DFT results

PtPd5As [P4/mmm]
functional: GGA-PBEsol
atomic volume: 15.3 Å^3/atom

Ba2In5Al3 [P-4m2], neutral Al vacancy (4-fold site), 30-atom cell
functional: r2SCAN+SOC
average DOS within approximately ±0.4 eV of the Fermi level: 0.277 states/eV per atom

BaIrGaO6 [P312]
functional: HSE06 hybrid DFT
remark: doubtful: it includes the strain energy of another functional's geometry
formation energy from the elements: -1.36 eV/atom

CaMgP2Se6 [R3], freestanding sheet, 4L
functional: rVV10
remark: doubtful
E_vac − E_VBM: 6.27 eV

Cu2NiO3 [Pmmn], (010) surface, 4.7 Å film
functional: GGA-PBEsol
remark: not the ground state
average DOS within approximately ±0.2 eV of the Fermi level: 0.829 states/eV per atom
spin polarization ratio near the Fermi energy: 12.73 %

BaZn2AlGe (1 0 0) surface [I4mm], 13.3 Å thick film
functional: r2SCAN+SOC
calculated E_g: 0.00 eV

Ti3SiO8 [Cm], neutral point defect V_O (site 5 of 8), 36-atom simulation cell, with respect to the elemental phases
functional: HSE06 hybrid DFT
remark: doubtful: it includes the strain energy of another functional's geometry
E_form: 5.31 eV

Ta6Cr5Mn (0 0 1) surface [Immm], 19.4 Å thick film
functional: rMS-RPBEl
average DOS within approximately ±0.2 eV of the Fermi level: 0.968 states/eV per atom